Formula	Case	Theory	Remark	Result
an O vacancy holding one H in amorphous InGaZnO4 of low density (5.24 g/cm³)	mean over 3 sites with 2 In + 2 Zn around the site	hybrid DFT (HSE06)	a learned potential made the glass; not checked against measurements; the RPA puts such levels lower in energy; some of its traps are shallow in r2SCAN, and may ionise in a larger cell; at some sites another trap is over 1 eV lower	transition level below conduction band (+1/-1, after any downhill hop at each charge) -0.38 eV
F on O's site in amorphous Ga-Zn oxide (Ga:Zn = 5:1)	at an O site originally bonded to Ga at 1.81 Å, Ga at 1.92 Å, Zn at 2.02 Å	HISS	a learned potential made the glass; not checked against measurements; one site in one model; the ion has left its site, so it's more like an interstitial near a neutral vacancy	transition level below conduction band (+1/-1) -0.21 eV
hydrogen interstitial (H_i) in amorphous In-Mg oxide with In:Mg = 5:1	mean across sites	DFT (r2SCAN)	a learned potential made the glass; not checked against measurements; the RPA puts such levels lower in energy	transition level below conduction band (+1/-1, counting only the hydride at -1) -1.39 eV
hydrogen interstitial (H_i) in amorphous In-Ti oxide with In:Ti = 5:1	sample #2, 155 atoms	DD-PBE0	a learned potential made the glass; not checked against measurements	transition level below conduction band (+1/-1, between each charge's most stable site, counting only the hydride at -1) -0.71 eV; transition level below conduction band (+1/-1, between each charge's most stable site) -0.19 eV